Calculated properties

Q: What does HSE06 hybrid DFT give for the magnesium-boron pair (MgSi–BSi) in alpha-quartz SiO2 (space group #154) (in its lowest form at each charge) (remark: the supercell may bias an open shell's anisotropy; not checked against measurements)?
A: The thermodynamic transition level ε(0/-1) relative to the valence band maximum at a hydrostatic volumetric strain of -1.5% is 3.195 eV, the thermodynamic transition level ε(0/-1) relative to the valence band maximum at a hydrostatic volumetric strain of +1.5% is 3.077 eV, the (0/-1) charge transition level above the VBM at -2% biaxial strain in the (001) plane is 3.263 eV, the (0/-1) charge transition level above the VBM at +2% biaxial strain in the (001) plane is 2.987 eV, the (0/-1) charge transition level above the VBM at -1% strain under uniaxial stress along [100], most favorable defect orientation is 3.186 eV and the (0/-1) charge transition level above the VBM at +1% strain under uniaxial stress along [100], most favorable defect orientation is 3.084 eV.

Task: estimate the HSE06 hybrid DFT result for an O vacancy near the interface of amorphous La2O3 on amorphous SiO2 (1.8 Å into the amorphous La2O3 from interface 1) (remark: one site in one model; a metastable level; the glass itself may hold the carrier; a nearby site is lower; a lower state of another sort isn't counted; this method missed its lab check).
Answer: trap energy ET − EV for the +1/0 transition, with respect to the a-La2O3 valence band 4.18 eV

Task: estimate the HISS result for threefold-coordinated Si (three Si neighbours) with added OH, close to the interface of Si2N2O on Si(001) (1.0 Å into the Si from interface 2) (remark: one site in one model; the site was built around H, so may be tight; a lower structure may be missing; its depth differs with its charge; not checked against measurements).
Answer: reaction energy for passivation exchanging atoms with gas-phase O2 and H2, Fermi level at mid-gap of Si, exothermic negative -4.10 eV and H2O passivation energy E_pass with 1/2 H2 evolved (EF = Ev + Eg/2 of Si, exothermic if negative) -1.34 eV

Q: What does HSE06 ΔSCF on r2SCAN+rVV10 geometries give for an O atom (bonded to Ru, and to Hf of the surface) of intact adsorbed RuO4 on hydroxylated m-HfO2(-111) surface with terminal OH, bridging OH and H2O coverages of 2.3, 2.3 and 2.3 nm⁻² (coverage 0.76 per nm²) (remark: its lab check passed, but had no case like this; a bond of the surface opens; less sure, as electrons probably drifted into a level that the hole pulls down)?
A: The O 1s core ionization energy (relative to the vacuum level of the surface with no adsorbate, calibrated using one experimental peak) is 535.37 eV and the oxygen 1s core-electron binding energy shift (ΔCEBE) from the same level in the substrate is 0.65 eV.

Task: estimate the optB86b-vdW on r2SCAN geometries result for gallium substituting for aluminum (GaAl) in AlMo3 (space group #223) (remark: not checked against measurements).
Answer: defect formation energy of dissolved Ga, chemical potentials fixed by bulk Ga and bulk Al 0.25 eV

Task: estimate the r2SCAN meta-GGA result for substitutional technetium (TcSi) in Si (net spin 1 μB at charge 0 and 0 μB at charge -1) (remark: such values missed their lab check).
Answer: lattice relaxation energy in charge state 0, starting from the relaxed structure of charge state -1 0.05 eV, HR factor, q = 0, starting at the q = -1 geometry 1.5, effective vibrational quantum ħΩ at charge 0 along the generalized coordinate Q between charge states 0 and -1 35 meV, lattice relaxation energy in charge state -1, starting from the relaxed structure of charge state 0 0.06 eV, HR factor, q = -1, starting at the q = 0 geometry 1.5 and effective vibrational quantum ħΩ at charge -1 along the generalized coordinate Q between charge states 0 and -1 37 meV

Task: estimate the r2SCAN meta-GGA result for F-43m BAs with [S_As] = 2.3×10²¹ cm⁻³ (6.25% of As sites) (periodic array of neutral dopants, at the undoped r2SCAN lattice, no spin-orbit coupling) (remark: not checked against measurements).
Answer: number of conduction electrons per impurity atom 1

Q: What does DD-PBE0 on HSE06 geometries give for the copper-nitrogen pair (Cu_{i}–N_{O}) in sapphire (Al2O3) (charge +2, spin 1, about C1 symmetry, nucleus: N with 4 Al at 1.90 to 2.03 Å and 1 Cu at 1.94 Å, part of the defect, 1.94 Å from the atom with the most spin)?
A: The ¹⁴N isotropic hyperfine coupling constant is 6.20 MHz, the dipolar hyperfine coupling T of ¹⁴N (A∥ = A_iso + 2T) is 12.4 MHz, the CQ(¹⁴N) is 4.40 MHz and the Voronoi spin population of the atom is 0.468 electrons.

Q: What does RPBE on r2SCAN+rVV10 geometries give for a ferroelectric o-phase (Pca21) ZrO2 (001) layer between two grounded W (110) contacts (8 cation planes thick, bcc W strained to fit the film, abrupt single-domain model, polarization counted from cubic fluorite, with 1 O removed for each outermost cation at its top interface, polarized toward the top interface) (remark: not checked against measurements)?
A: The electron barrier shift ΔΦe at the upper interface (nonstoichiometric minus stoichiometric) is -1.30 eV.

Q: What does harmonic transition-state theory on RPBE//rev-vdW-DF2 give for the elementary step MoO2Cl2* → MoOCl2* + O* on the Si termination of Mo3Si(110) at 5.9 nm⁻² I precoverage (1.35 nm² cell) (remark: the barrier may be far too high, as the path may not begin at the reactant's lowest pose; the saddle has no imaginary mode on a rigid slab; the layer rearranges into a higher form than its reference, and a lower one may exist; may be too fast, as any rise to the separated fragments isn't counted)?
A: The decadic logarithm of the reactive sticking coefficient at 300 °C in the absence of blocking by the layer is -28.6.

Task: estimate the transition-state theory with Eckart tunneling on CCSD(T)//ωB97X-D3(BJ) result for the homogeneous gas-phase protolytic reaction between Ga(C2H5)(OH)2 and H2O producing Ga(OH)3 and C2H6 (remark: the same calculation in ωB97M-V missed its lab check on rates; its basis overbinds saddles with such heavy atoms, so the barrier is probably too low).
Answer: log10 rate constant (cm3 molecule-1 s-1, 100 °C, high-P limit) -23.4, log10 rate constant (cm3 molecule-1 s-1, 200 °C, high-P limit) -21.4, log10 rate constant (cm3 molecule-1 s-1, 300 °C, high-P limit) -20.0 and log10 rate constant (cm3 molecule-1 s-1, 400 °C, high-P limit) -18.9

Task: estimate the r2SCAN+rVV10 result for polar orthorhombic (Pca21) HfO2 with La on 6.25% of the cation sites and compensating vacancies on 1.56% of the O sites (clamped to the polar phase's (001) plane at -1% biaxial strain, in its own lowest orientation, one quasi-random Hf30La2O63 cell).
Answer: V/N_cation 33.33 Å^3 and mean in-plane stress (tensile positive) -4.5 GPa

Task: estimate the r2SCAN+rVV10 result for the reaction Zr-O + HBr → Zr-Br + H-O of one molecule with one Zr-O bond in amorphous Zr2Al2O7 (at one 2.17 Å bond picked as typical, with the attacked Zr bonded to 8 O, and the leaving O to 1 Al and 2 Zr at angles of 97° and 112° to the bond) (remark: this method missed its lab check on reaction energies; a learned potential made the glass; other bonds change too; the search is unsure in glasses with a metal; the molecule splits at another bond first; the attacked bond doesn't fully break).
Answer: ΔG_rxn (25 °C, each gas at 1 bar) 3.00 eV, ΔG_rxn (400 °C, each gas at 1 bar) 3.64 eV and ΔG_rxn (900 °C, each gas at 1 bar) 4.47 eV

Q: What does ωB97X-D3(BJ) give for the gas-phase reaction of CuI with (CH3)3CNH2 giving Cu((CH3)3CNH) and HI?
A: The entropy change of the reaction at 298 K and 1 bar is -1.8 J/(mol K) and the ΔZPVE from reactants to products is -17.9 kJ mol⁻¹.

Task: estimate the HSE06 on r2SCAN geometries result for an O atom (bonded to 3 In and 1 Zn; to 4 In and 1 Zn without the defect; 3.62 Å from the defect) at an O vacancy holding one H (charge -1; as H on metal; the missing O was bonded to 4 In; nearest metals In at 1.9 Å, In at 2.0 Å, In at 2.3 Å, In at 2.9 Å and Zn at 3.7 Å) in amorphous In-Zn-O with In:Zn = 5:1 (remark: such values missed their lab check; a learned potential made the glass; it may ionize in a larger cell; metals trap two of the electrons, and in HSE06 such forms are almost never as stable as charge +1).
Answer: oxygen-17 quadrupolar coupling C_Q -1.48 MHz

Q: What does r2SCAN meta-GGA give for interstitial H in amorphous In-Ga-Sn-Zn oxide (In:Ga:Sn:Zn = 2:1:1:2) (145-atom sample no. 4) (remark: a learned potential made the glass; not checked against measurements)?
A: The ⟨E⟩ over all O sites minus E of the most stable configuration found, charge state +1 is 0.99 eV and the SD of the energy over all O sites, q = +1 is 0.44 eV.